Within TM, the (10-11) surface of KCaBr3 (R-3) (12.5 Å film) (remark: doubtful: it includes the strain energy of another functional's geometry) is found to have a surface energy γ of 0.28 J/m2.

Within DFT-HSE06, the (010) surface of HfTi7N4 (Imm2) (6.9 Å film) (remark: doubtful: it includes the strain energy of another functional's geometry) is found to have a surface energy γ of 2.46 J/m2.

cubic CoGaSc2(110) surface (No. 225) (4.5 Å thick) was studied in SOGGA (remark: not the ground state; doubtful: it includes the strain energy of another functional's geometry), where its surface energy γ equals 1.36 J/m2.

Within PET-OMAD-S (machine-learned potential), the (100) surface of BaMg2AuAg (I4mm) (4.5 Å film) is found to have a surface energy γ of 0.67 J/m2.

tetragonal AlRu2Si(110) surface (No. 123) (4.1 Å thick) was studied in MS-B86bl (remark: doubtful: it includes the strain energy of another functional's geometry), where its surface energy γ equals 2.49 J/m2.

tetragonal Ni4P2Yb(001) surface (No. 136) (7.1 Å thick) was studied in DFT-r2SCAN, where its surface energy γ equals 1.94 J/m2.

Within EAM (force field), orthorhombic MoW2(001) surface (No. 63) (11.1 Å thick) is found to have a surface energy γ of 2.43 J/m2.

hexagonal Cu3Ni2Pt(11-20) surface (No. 187) (7.7 Å thick) was studied in DFT-HSE06 (remark: doubtful: it includes the strain energy of another functional's geometry), where its surface energy γ equals 1.01 J/m2.

Within DFT-PBEsol, hexagonal AlCu11(10-10) surface (No. 189) (3.8 Å thick) is found to have a surface energy γ of 1.91 J/m2.

The (010) surface of InGa2Al2P5 (Cm) (3.9 Å film) was studied in DFT-r2SCAN, where its surface energy γ equals 0.72 J/m2.

Within r²SCAN+D3(BJ), cubic CuInRhZr(110) surface (No. 216) (4.5 Å thick) is found to have a surface energy γ of 1.86 J/m2.

Within DFT-r2SCAN, orthorhombic Ba2CaS3(100) surface (No. 71) (8.6 Å thick) is found to have a surface energy γ of 0.76 J/m2.

tetragonal Cu3Pt4W(100) surface (No. 139) (7.8 Å thick) was studied in EAM (force field), where its surface energy γ equals 2.36 J/m2.

monoclinic O8SrV3(100) surface (No. 12) (4.3 Å thick) was studied in DFT-PBEsol, where its surface energy γ equals 1.49 J/m2.

Within DFT-HSE06, tetragonal Au3Ca2Sr(110) surface (No. 123) (10.3 Å thick) (remark: doubtful: it includes the strain energy of another functional's geometry) is found to have a surface energy γ of 0.56 J/m2.

Within DFT-PBEsol, the (100) surface of Tl2CdGeS4 (I-42m) (7.7 Å film) is found to have a surface energy γ of 0.18 J/m2.

triclinic S5Sc5Se(010) surface (No. 2) (16.4 Å thick) was studied in DFT-PBEsol, where its surface energy γ equals 1.58 J/m2.

Within DFT-HSE06, monoclinic Ba2CaMoO6(010) surface (No. 12) (8.8 Å thick) (remark: doubtful: it includes the strain energy of another functional's geometry) is found to have a surface energy γ of 0.96 J/m2.

Within PET-OMat-S (machine-learned potential), cubic Au2MgMn(110) surface (No. 225) (6.8 Å thick) is found to have a surface energy γ of 0.89 J/m2.

Within DFT (LDA), the (110) surface of Cr4SnS8 (F-43m) (10.6 Å film) (remark: doubtful: it includes the strain energy of another functional's geometry) is found to have a surface energy γ of 0.88 J/m2.

hexagonal GaMgSc(10-10) surface (No. 194) (16.4 Å thick) was studied in r²SCAN+SOC, where its surface energy γ equals 1.67 J/m2.

The (10-10) surface of Hf2Mn3Ge (P63/mmc) (12.8 Å film) was studied in SOGGA (remark: doubtful: it includes the strain energy of another functional's geometry), where its surface energy γ equals 2.89 J/m2.

Within WC, the (100) surface of Na2CrO4 (I-42m) (11.0 Å film) (remark: doubtful: it includes the strain energy of another functional's geometry) is found to have a surface energy γ of 0.31 J/m2.

Within DFT-r2SCAN, tetragonal Pt3VZn2(101) surface (No. 123) (10.7 Å thick) (remark: doubtful: the cell, or its vacuum, may be too small for this result) is found to have a surface energy γ of 1.97 J/m2.

The (010) facet of orthorhombic PbO (lead monoxide) (No. 19) (8.2 Å thick) was studied in r²SCAN+rVV10 (remark: doubtful: a label or description may not fit the structure that was computed), where its surface energy γ equals 0.45 J/m2.

Within DFT-PBEsol, the (010) surface of BaPd2Ga (Pmmn) (13.9 Å film) is found to have a surface energy γ of 1.07 J/m2.

The (001) surface of KCN (Pmmn) (10.5 Å film) was studied in DFT-PBEsol, where its surface energy γ equals 0.31 J/m2.

Within DFT (LDA), beta-antimony(III,V) oxide(001) surface (6.5 Å thick) (remark: doubtful: it includes the strain energy of another functional's geometry) is found to have a surface energy γ of 1.78 J/m2.

Within DFT-PBEsol, tetragonal AgAlHg2Se4(100) surface (No. 121) (15.0 Å thick) is found to have a surface energy γ of 0.34 J/m2.

Within PET-MAD-S 1.6 (machine-learned potential), tetragonal NbTi2Zn(100) surface (No. 139) (7.9 Å thick) is found to have a surface energy γ of 2.01 J/m2.

tetragonal Ag4Ca5Zn(110) surface (No. 123) (10.3 Å thick) was studied in MACE-MPA-0 (machine-learned potential), where its surface energy γ equals 0.53 J/m2.

The (0001) surface of IrCo2Al4 (R-3m) (6.5 Å film) was studied in DFT-HSE06 (remark: doubtful: it includes the strain energy of another functional's geometry), where its surface energy γ equals 1.96 J/m2.